Calculated properties

Na2O7Tc3 [P-1]; r2SCAN meta-GGA; mean field temperature: 800 K; Curie Weiss temperature: -705 K; magnon bandwidth: 282 meV; fastest magnon speed: 59 km/s
O6Sb2U [C2/m]; GW (G0W0@r2SCAN); calculated band gap: 2.93 eV
SrAg2TiS4 [I222]; r2SCAN meta-GGA; electron polaron mass: 1.3 m_e
Br2HLa [P6_3/mmc]; GW (G0W0@r2SCAN); calculated least direct gap: 5.74 eV; calculated band gap with spin-orbit coupling: 5.72 eV; calculated least direct gap with spin-orbit coupling: 5.72 eV
Ir2SrZn5 [Immm]; r2SCAN meta-GGA; quadrupole coupling size (Ir): 121 MHz; highest NQR line (Ir): 63.3 MHz
CoIr3Ga4 [I4/mmm]; r2SCAN with spin–orbit coupling; orbital moments (spins along c, Co): 0.046 μB; orbital moments (spins along [110], Co): 0.020 μB
AuPtSr [Imma], 197Au Mössbauer spectrum; r2SCAN meta-GGA; quadrupole splitting (Au): -3.26 mm/s; field gradient Vzz (Au): -30.4 ×10²¹ V/m²; field gradient's asymmetry (Au): 0.24
CuIr2La2 [C2/c], 193Ir Mössbauer spectrum; r2SCAN meta-GGA; quadrupole splitting (Ir): -6.52 mm/s; field gradient Vzz (Ir): -38.2 ×10²¹ V/m²; field gradient's asymmetry (Ir): 0.82
FeLa4Sn [Immm]; r2SCAN with spin–orbit coupling; orbital moments (spins along c, Fe): 0.032 μB; orbital moments (spins along b, Fe): 0.033 μB
Ga contact to AlGaN2 (0001); r2SCAN meta-GGA; interface energy: 0.98 J/m²
F6InZn [R-3]; r2SCAN meta-GGA; rms displacement along one axis at 0 K (Zn): 0.041 Å; rms displacement along one axis at 0 K (In): 0.038 Å; rms displacement along one axis at 0 K (F): 0.068 Å
BiAsO4 [P21/c], Sn on Bi's site, in the growth that favours it most; r2SCAN with HSE06 band edges; formation energy with Fermi level at valence band top (charge +1): -0.83 eV
Cu3Pd2Pt2 [C2/m]; r2SCAN meta-GGA; field gradient's asymmetry (Pd): 0.05; field gradient Vzz (Pt): 0.94 ×10²¹ V/m²; field gradient's asymmetry (Pt): 0.97
epsilon-Bi2O3 [Pccn], S on O's site, site 8e at 0.13 0.06 0.83; r2SCAN with HSE06 band edges; transition level below conduction band (0/-2): 0.06 eV
Cl6KTl2Tm [R-3]; HSE06 hybrid DFT (remark: 4f levels left out); calculated band gap with spin-orbit coupling: 4.81 eV; calculated least direct gap with spin-orbit coupling: 4.81 eV
Ba4AgO [Cmcm]; r2SCAN meta-GGA; field gradient Vzz (Ag): 6.58 ×10²¹ V/m²; field gradient's asymmetry (Ag): 0.77; field gradient Vzz (O): 0.38 ×10²¹ V/m²; field gradient's asymmetry (O): 0.00; quadrupole coupling size (O): 0.233 MHz; highest NQR line (O): 0.070 MHz